mBEEF run on Hf2Zr2C3S (Cmmm), 1 + 1 superlattice finished: density of states within about 0.4 eV of the Fermi energy = 0.252 states/eV per atom
DFT-r2SCAN run on ordered MoAs0.5P0.5 (Pmm2, no. 25), 1:1 superlattice finished: density of states within about 0.4 eV of the Fermi energy = 0.418 states/eV per atom
rSCAN run on TaNbAl6 (P4/mmm), 1 + 1 superlattice finished: density of states within about 0.4 eV of the Fermi energy = 0.155 states/eV per atom
BLYP run on Cu2Ag (Cmcm, no. 63) finished: density of states within about 0.4 eV of the Fermi energy = 0.274 states/eV per atom
r²SCAN+rVV10 run on NbSeS (P3m1, no. 156), 3:3 superlattice finished: density of states within about 0.4 eV of the Fermi energy = 0.702 states/eV per atom
DFT-r2SCAN run on Y4O (C2/c, no. 15) finished: density of states within about 0.4 eV of the Fermi energy = 1.226 states/eV per atom
HSEsol run on PdTeSe (P3m1), 3 + 3 superlattice finished: density of states within about 0.4 eV of the Fermi energy = 0.387 states/eV per atom
PBEsol+SOC run on Rh3Ir3Pu2B4 (P6/mmm, no. 191), 1:1 superlattice finished: density of states within about 0.4 eV of the Fermi energy = 0.861 states/eV per atom, maximum local spin moment = 4.732 μ_B, maximum absolute m_orb over all atomic sites = 2.990 μ_B
DFT (LDA) run on hcp Sn (P63/mmc, no. 194) finished: density of states within about 0.4 eV of the Fermi energy = 0.518 states/eV per atom
AM05 run on Fe2MnGe (P4/mmm, no. 123) finished: density of states within about 0.4 eV of the Fermi energy = 0.818 states/eV per atom, spin polarisation in the vicinity of the Fermi level = -13.70 %, maximum local spin moment = 2.282 μ_B
HSEsol run on Al4PtNi (P4/mmm, no. 123), 1:1 superlattice finished: density of states within about 0.4 eV of the Fermi energy = 0.331 states/eV per atom
DFT-PBEsol run on ordered Pd2Ge0.5Si0.5 (P4/mmm, no. 123) finished: density of states within about 0.4 eV of the Fermi energy = 0.375 states/eV per atom
WC run on Ga (Cmcm, no. 63) finished: density of states within about 0.4 eV of the Fermi energy = 0.356 states/eV per atom
DFT (LDA) run on WReTe4 (P-3m1, no. 164), 2:2 superlattice finished: density of states within about 0.4 eV of the Fermi energy = 0.547 states/eV per atom, maximum local spin moment = 0.000 μ_B
DFT-PBEsol run on Ag2CuNiIn4 (P-6m2), 2 + 2 superlattice finished: density of states within about 0.4 eV of the Fermi energy = 0.417 states/eV per atom
DFT-HSE06 run on Mo2Ti2GeSi (P4mm, no. 99) finished: density of states within about 0.4 eV of the Fermi energy = 0.555 states/eV per atom
DFT-r2SCAN run on CuAsSe (Pnma, no. 62) finished: density of states within about 0.4 eV of the Fermi energy = 0.128 states/eV per atom
DFT-r2SCAN run on Pt2B (P4/mmm, no. 123) finished: density of states within about 0.4 eV of the Fermi energy = 0.267 states/eV per atom
SCAN+rVV10 run on MoTe2F (R-3m, no. 166) (remark: doubtful: the cell's symmetry or starting geometry may have kept it from a lower structure) finished: density of states within about 0.4 eV of the Fermi energy = 0.502 states/eV per atom
DFT-HSE06 run on Al4In2YGd (P4/mmm, no. 123), 1:1 superlattice finished: density of states within about 0.4 eV of the Fermi energy = 0.322 states/eV per atom, spin polarisation in the vicinity of the Fermi level = -5.15 %, maximum local spin moment = 7.162 μ_B
DFT-PBEsol run on BaSrIr2 (Pmc21) finished: density of states within about 0.4 eV of the Fermi energy = 0.555 states/eV per atom
DFT-PBEsol run on AlInTiHf (P4mm, no. 99) finished: density of states within about 0.4 eV of the Fermi energy = 0.768 states/eV per atom
DFT-PBEsol run on NiFeGe2 (P6/mmm, no. 191), 1:1 superlattice finished: density of states within about 0.4 eV of the Fermi energy = 0.759 states/eV per atom, spin polarisation in the vicinity of the Fermi level = -29.18 %, maximum local spin moment = 1.306 μ_B
rev-vdW-DF2 run on CdSn2GeSeSTe2 (Pm, no. 6), 1:1 superlattice finished: density of states within about 0.4 eV of the Fermi energy = 0.194 states/eV per atom